DFT results

Compound	Symmetry	Functional	Result
ZrPd₆Au	P4/mmm	r²SCAN	free-carrier plasma energy without interband screening 4.50 eV; minimum Drude plasma frequency over polarization directions 3.94 eV; lowest volume plasmon energy Ep 8.81 eV; solar absorptivity of the opaque material 40 %; luminous transmittance T_lum for a 10 nm thin film 15 %; width of the hyperbolic region 0.00 eV
Ti₄MoCo₃	P4/mmm	r²SCAN	free-carrier plasma energy without interband screening 4.17 eV; minimum Drude plasma frequency over polarization directions 3.38 eV; lowest volume plasmon energy Ep 15.08 eV; solar absorptivity of the opaque material 42 %; luminous transmittance T_lum for a 10 nm thin film 17 %; width of the hyperbolic region 0.00 eV
Bi4As3	R-3m	r2SCAN+rVV10	free-carrier plasma energy without interband screening 7.21 eV; minimum Drude plasma frequency over polarization directions 6.81 eV; lowest volume plasmon energy Ep 15.42 eV; plasmonic quality factor −ε1/ε2 at 633 nm 1.7; solar absorptivity of the opaque material 14 %; luminous transmittance T_lum for a 10 nm thin film 14 %
BaCa₅Ag₆	Cmmm	r²SCAN	free-carrier plasma energy without interband screening 4.60 eV; minimum Drude plasma frequency over polarization directions 4.49 eV; lowest volume plasmon energy Ep 7.07 eV; plasmonic quality factor −ε1/ε2 at 633 nm 0.23; solar absorptivity of the opaque material 35 %; luminous transmittance T_lum for a 10 nm thin film 41 %